DFT results

crystal & symmetry & system & theory & remark & result \\
\hline
β-Si3N4(0001) with 6.0 NH2 and 6.0 NH per nm² & - & etch step (*N)2(*NH)Si(OH) + HF(g) + H2O(g) → (*N)2SiF(OH)···*NH2 + H2O(g) (HF adding across the Si-N back bond (to *NH), with H2O as the proton's relay), 1.50 nm² cell & HSE06-D3(BJ)//r2SCAN+rVV10 with a ωB97M-V cluster correction & r2SCAN+rVV10 missed its lab check on barriers; a better way to the gas may need less & overall barrier (largest rise from any state to a later one, desorption included) 1.87 eV \\
clean (111) surface of rhodium & - & O atom (in H2O; bonded to 2 H, and to Rh of the surface) of reacted H2O2 (split into O (on Rh) and H2O (on Rh)), coverage 1.01 × 10¹⁴ cm⁻² & r2SCAN ΔSCF on r2SCAN+rVV10 geometries & other products may be lower & core-level O 1s binding energy (from the Fermi level, calibrated to one measured line) 533.16 eV \\
gaseous Ni(NH2NH)(tmeda)Cl & - & tmeda: tetramethylethylenediamine & ωB97M-V//ωB97X-D3(BJ) & a ground state's spin is unsure & energy of the singlet relative to the triplet 13.1 kJ/mol \\
InGaZnO$_{4}$ in a low-density amorphous state at 5.53 g/cm³ & - & O atom (bonded to 1 In and 2 Ga; 3.86 Å from the defect) at interstitial H (charge +1; as a hydroxyl; nearest metals Ga at 2.3 Å, Ga at 2.3 Å, Zn at 2.5 Å, In at 2.9 Å and In at 3.0 Å) & r2SCAN meta-GGA & such values missed their lab check; a learned potential made the glass; includes a lasting rearrangement of the glass & quadrupole coupling C_Q of ¹⁷O 4.98 MHz; field-gradient asymmetry η 0.49 \\
polar orthorhombic (Pca21) HfO2 with Mg on 3.12% of the cation sites and compensating vacancies on 1.56% of the O sites & - & (001) film at +1% biaxial strain, one quasi-random Hf31MgO63 cell & r2SCAN+rVV10 & - & mean Born effective charge of Mg 2.26 e; mean Born effective charge of Hf 5.16 e; mean Born effective charge of O -2.58 e \\
P in place of one W atom 1.5 Å below the W(100) surface & - & - & RPBE on rescaled rev-vdW-DF2 geometries & the same calculation in rev-vdW-DF2 missed its lab check on pure metals & substitution energy (P taken from gaseous PH3 minus 3/2 H2, W returned to solid W) 0.69 eV; segregation energy (from the like site 4.6 Å deep, negative if this site is favored) -1.29 eV \\
a free-standing (111) film of 5 cation layers cut from monoclinic (P21/c) HfO2 & - & with 1 H2O taken up on each face per 49 Å² cell & r2SCAN on r2SCAN+rVV10 geometries & not checked against measurements; sensitive to the arrangement of H & magnitude of the difference between its faces' vacuum levels 0.00 eV \\
aqueous conversion of [Cu(C2F3O2)(H2O)3] (distorted tetrahedral, singlet, ligand bound by 1 carboxyl O) to [Cu(C2F3O2)(H2O)] (linear, singlet, ligand bound by 1 carboxyl O) & - & balanced by liquid water; ligand, in any protonation state: trifluoroacetate & r2SCAN-D4/SMD//B3LYP-D4 with no outer waters & not checked against measurements & standard Gibbs energy change at 25 °C -8.5 kJ/mol \\
aqueous cleavage of the Ti-N bond of Ti(NH2)3-NHTi(NH2)3 (a cluster model of a nitrogen-rich nitride of Ti) by acid hydrolysis with H3O⁺ & - & 3 extra explicit H2O, [etchant] = 1 M, hydrolysis pathway & r2SCAN-D4/SMD//B3LYP-D4 & this method missed its lab check; the change with temperature is unreliable; the metal has fewer neighbors than in many solids, so may react far more easily than its film; the metal may hold too few waters; ωB97M-V's barriers on metals are below measured ones; forms with a further bridge, which can be much lower, were left out & log10 of the Eyring rate per bond in s⁻¹ (80 °C, 1 mol/L of etchant) 5.8; log10 of the Eyring rate per bond in s⁻¹ (160 °C, 1 mol/L of etchant) 7.2 \\
SiHCl* → SiCl* + H* on Cu(111) & - & - & r2SCAN+rVV10//rev-vdW-DF2 & the same calculation in rev-vdW-DF2 missed its lab check & activation barrier from the adsorbed reactant 0.12 eV \\
a-MoO$_{3}$ with 4.1 OH/nm² (Mo native oxide model) & - & reaction Hf(NMe2)4 → Hf(NMe2)3* + NMe2* (Hf(NMe2)4 = tetrakis(dimethylamido)hafnium) at a full inhibitor layer of acetic acid (bound by AcOH + OH* → C2H3O2* + H2O; 4.1 per nm²), less one molecule per cell,, 1.46 nm² supercell & r2SCAN+rVV10 & not checked against measurements; from a constrained structure, not a true saddle; its electronic state is in doubt; one patch of a glass that a learned potential made; the reference layer relaxed to a lower form & activation barrier (from the adsorbed state) 0.53 eV \\
reaction Ti(CH3NCH2)* → Ti* + CH3NCH2* on Si-terminated TiSi(210) (axes b < c < a) & - & - & r2SCAN+rVV10//rev-vdW-DF2 & the same calculation in rev-vdW-DF2 missed its lab check & activation barrier from the adsorbed reactant 1.20 eV \\
the reaction AlH(CH3)2I* → Al(CH3)2I* + H* on Al-terminated Al3Ta(110) & - & - & rev-vdW-DF2 & the saddle is mainly another motion than the bond's breaking & Al-H distance in the transition state (breaking bond) 2.60 Å; magnitude of the transition state's imaginary frequency (rigid slab) 17 cm-1; net Bader charge on the adsorbate in the transition state -1.58 e; zero-point correction to the forward barrier 0.00 eV \\
bare ruthenium(0001) & - & reaction HfCl4 → HfCl3* + Cl* at a full inhibitor layer of iodoethane (bound by EtI → C2H4* + I* + ½ H2; 2.5 per nm²), 10 Pa gas pressure, 1.57 nm² cell & transition-state theory on r2SCAN+rVV10 & not checked against measurements; an unconfirmed saddle; the inhibitors move aside, over an unknown barrier; with estimated vibrations & Arrhenius activation energy of the reaction from the adsorbed state (250 °C) 0.98 eV; log10 of the prefactor of the reaction from the adsorbed state in s⁻¹ (250 °C) 13.1; log10 of the rate constant of the reaction from the adsorbed state in s⁻¹ (250 °C) 3.7; log10 of the reverse rate constant in s⁻¹ (250 °C) 2.1; log10 of the forward rate per site in s⁻¹, ignoring the reverse reaction (250 °C) -4.8 \\
NH-covered TiN(111) with one group on every site that the next nitrogen layer would occupy & - & reaction N-H* + MoO2Cl2 → N-MoO2Cl* + HCl, 0.93 nm² supercell & r2SCAN+rVV10 & - & H-Cl distance at the transition state (a bond that the reaction forms) 1.52 Å; Mo-N distance at the transition state (a bond that the reaction forms) 1.97 Å; N-H distance at the transition state (a bond that the reaction breaks) 1.52 Å; lower bound on the transition state's imaginary frequency 922 cm-1 \\
AlCl3 adsorbed on bare monoclinic WO3(001) & - & coverage 0.92 per nm², intact & ωB97M-V//r2SCAN+rVV10 & not checked against measurements & adsorption energy (against half a free Al2Cl6 molecule) -1.35 eV \\
RuCp2 adsorbed on bare Si(100), with buckled dimers (p(2×2)) & - & coverage 0.85 × 10¹⁴ cm⁻², molecular state & RPBE-D3//r2SCAN+rVV10 & the same calculation in r2SCAN+rVV10 missed its lab check; partly dissociated, with a bond stretched by over 18% & adsorption energy (negative if bound) -1.83 eV \\
dissociation of Mo(NH$_{3}$)F$_{2}$* into MoF$_{2}$* and NH$_{3}$* on Mo/N-terminated β-Mo$_{2}$N(001) & - & - & r2SCAN+rVV10//rev-vdW-DF2 & this method puts whole depositions too far uphill; the program warned about an electronic state & reaction energy (each species adsorbed separately) 0.05 eV \\
the gas-phase dissociative electron attachment e⁻ + SiMeF2 → SiMeF⁻ + F & - & - & ωB97M-V//ωB97X-D3(BJ) & not checked against measurements & thermochemical threshold energy at 0 K 4.75 eV \\
Mg/Ta co-substituted rutile TiO$_{2}$ (1 Mg and 2 Ta per 8 f.u., each replacing one Ti) & - & stress-free Imm2 phase, lowest-energy configuration sampled & DFT (PBEsol) & not checked against measurements & lowest zone-center optical phonon (24-atom cell, no LO-TO splitting) 20 cm-1; highest zone-center optical phonon (24-atom cell, no LO-TO splitting) 850 cm-1 \\
F-43m 3C-SiC with 0.926% P occupancy of the C site (4.5×10²⁰ cm⁻³) & - & regularly spaced neutral dopants, constrained to the pristine r2SCAN cell, no SO coupling & TASK on r2SCAN geometries & not checked against measurements & number of free electrons per dopant 1 \\
L10 CdPd & - & - & r2SCAN meta-GGA & not checked against measurements & electron-phonon coupling constant λ 0.141; transport electron-phonon coupling constant λ_tr (along a) 0.152; transport electron-phonon coupling constant λ_tr (along c) 0.145; logarithmic average phonon energy ω_log 11.4 meV \\
bare C54-TiSi2(001) & - & reaction EtOH → C2H5O* + H* (by C-H scission, with further changes of bonds; EtOH = ethanol), 1.57 nm² cell & optB88-vdW//r2SCAN+rVV10 & r2SCAN+rVV10 missed its lab check on barriers; the slab has a lower form & activation barrier (from the adsorbed state) 1.35 eV; transition-state energy (relative to the separated reactants) 0.15 eV \\
conversion of NiO(Me-amd) adsorbed on Ni(111) into surface-bound Ni(Me-amd) and one oxygen adatom & - & Me-amd: N,N'-dimethylacetamidinate & rev-vdW-DF2 & this method puts whole depositions too far uphill & reaction energy (each species adsorbed separately) 0.26 eV \\
amorphous In-Ga-Zn-O (In:Ga:Zn = 4:1:1) & - & O atom (bonded to 3 In and 1 Ga at 1.86 to 2.44 Å), defect-free quenched configuration #4 & LAK on r2SCAN geometries & such values missed their lab check; a learned potential made the glass & quadrupole coupling C_Q of ¹⁷O -3.03 MHz \\
gas-phase EI fragmentation pathway SeCl$_{3}$ + e⁻ → SeCl$_{2}$ + Cl⁺ + 2e⁻ & - & - & r2SCAN-D4//ωB97X-D3(BJ) & not checked against measurements & thermochemical threshold energy at 0 K 14.50 eV \\
the gas-phase ion-pair formation e⁻ + ScF3 → ScF2⁺ + F⁻ + e⁻ & - & - & ωB97M-V//ωB97X-D3(BJ) & not checked against measurements & thermochemical threshold energy at 0 K 10.42 eV \\
NH$_{2}$/NH$_{3}$-terminated AlN(0001), with NH$_{2}$ on 3/4 and NH$_{3}$ on 1/4 of the topmost Al atoms & - & reaction N-H* + Ru(EtCp)2 → N-Ru(EtCp)* + EtCpH (Ru(EtCp)2 = bis(ethylcyclopentadienyl)ruthenium), 1.00 nm² supercell & r2SCAN+rVV10 & this method missed its lab check on barriers; a lower path may exist; the polar slab has an unscreened field & transition-state energy (relative to the separated reactants) 2.75 eV \\
amorphous Nb2O5 & - & one Ne atom & transition-state theory on rev-vdW-DF2 on r2SCAN+rVV10 geometries & not checked against measurements; a learned potential made the glass; uncertain by an order of magnitude or more; a real film may be far more permeable; in some cells the top is approximate, as no saddle converged & log10 of the permeability in mol/(m s Pa) (dilute gas, 25 °C, median over 5 cells) -30.1; log10 of the permeability in mol/(m s Pa) (dilute gas, 200 °C, median over 5 cells) -24.0; log10 of the permeability in mol/(m s Pa) (dilute gas, 400 °C, median over 5 cells) -20.9 \\
cubic aluminum & Fm$\bar{3}$m, #225 & interstitial-interstitial H–O complex, cell with 108 lattice sites, solute–solute distance 2.64 Å, 1 bridging host atom, H 4-fold and O 4-fold coordinated to Al & r2SCAN meta-GGA & not checked against measurements & binding energy (positive if they attract) 0.074 eV \\
amorphous oxide of In and Ga in the atomic ratio 1:1 & - & O atom (bonded to 4 In at 2.09 to 2.27 Å), defect-free quenched configuration #4 & r2SCAN meta-GGA & such values missed their lab check; a learned potential made the glass & quadrupole coupling C_Q of ¹⁷O -2.20 MHz; field-gradient asymmetry η 0.87 \\
Nb at the coincidence interface of Cu(111) with β-Si3N4(0001) & - & one solute atom per 0.50 nm², matched at 9:1 surface cells, rotated by 0°, Si3N4 strained by -0.3% and -0.3% & DFT (PBEsol) & the same calculation in r2SCAN missed its lab check; an idealized interface, with no sites tried inside the Si3N4; the conductor would break within itself first; the fracture surfaces are metastable & Rice-Wang change in the work of separation per solute atom (negative if embrittling) (solute on the Cu fracture surface) 0.47 eV \\